First-principles data

GaIrCo [P4/mmm] was studied in GGA-PBEsol, where its magnetic moment equals 0.50 μ_B/atom. Within r²SCAN, AgAsF7 [Imma] is found to have a magnetic moment of 0.00 μ_B/atom. Ru2ErGe2 [I4/mmm] was studied in GGA-PBE (remark: 4f moments left out), where its magnetic moment equals 0.00 μ_B/atom. Within r²SCAN+U+rVV10, KCo2O3 [Cc] is found to have a magnetic moment of 0.17 μ_B/atom. Gd2KCl4F3 [Cmmm] was studied in r²SCAN (remark: the magnetic order is undecided), where its magnetic moment equals 0.00 μ_B/atom. Cd2AuCsP2 [C2/m] was studied in r²SCAN+rVV10, where its magnetic moment equals 0.00 μ_B/atom. Within r²SCAN+rVV10, ZnSiSb2 [I-42d] is found to have a magnetic moment of 0.00 μ_B/atom. Ba2YTi3O8 [P4/mmm] was studied in r²SCAN (remark: the magnetic order is undecided), where its magnetic moment equals 0.01 μ_B/atom. YBeC4 [I41/amd] was studied in r²SCAN, where its magnetic moment equals 0.00 μ_B/atom. CuNaCl2 [R-3m] was studied in GGA-PBE, where its magnetic moment equals 0.00 μ_B/atom. Within r²SCAN, Ni4Co4Fe4Y [I4/mmm] is found to have a magnetic moment of 1.57 μ_B/atom. Fr2Ac3SbPo4 [R-3m] was studied in r²SCAN+rVV10, where its magnetic moment equals 0.00 μ_B/atom.